## aqueous conversion of [Pt(SO4)(OH)(H2O)2]⁻ (square planar, singlet, ligand bound by 1 sulfuryl O) to [Pt(SO4)(OH)(H2O)]⁻ (square planar, singlet, ligand bound by 2 sulfuryl O), balanced by liquid water; ligand, in any protonation state: sulfate
LC-ωPBE-D3(BJ)/SMD//B3LYP-D4 with no outer waters results
remark: not checked against measurements
ΔG°(25 °C): 11.2 kJ/mol

## aqueous conversion of [Co(C3H2O4)2(H2O)2]⁻ (octahedral, singlet, ligand bound by 4 carboxyl O) to [Co(C3H2O4)2(H2O)2]⁻ (octahedral, quintet, ligand bound by 4 carboxyl O), ligand, in any protonation state: malonate
ωB97M-V/SMD//B3LYP-D4 with no outer waters results
remark: not checked against measurements
ΔG°(25 °C): 53.8 kJ/mol

## the aqueous conversion of [VO(SO4)(H2O)4] (distorted octahedral, doublet, ligand bound by 1 sulfuryl O) to [VO(SO4)(H2O)2] (square pyramidal, doublet, ligand bound by 2 sulfuryl O), balanced by liquid water; ligand, in any protonation state: sulfate
PBE0-D3(BJ)/SMD//B3LYP-D4 with no outer waters results
remark: not checked against measurements
ΔG°(25 °C): -2.2 kJ/mol

## the aqueous conversion of [Sc(H2PO4)2(H2O)4]⁺ (octahedral, singlet, ligand bound by 2 phosphoryl O, protonated at phosphoryl O ×4) to [Sc(H2PO4)2(H2O)6]⁺ (dodecahedral, singlet, ligand bound by 2 phosphoryl O, protonated at phosphoryl O ×4), balanced by liquid water; ligand, in any protonation state: phosphate
ωB97M-V/SMD//B3LYP-D4 with 12 explicit outer waters and a learned potential's vibrations results
remark: not checked against measurements; unsure by about 10 kJ/mol
ΔG°(25 °C): 20.0 kJ/mol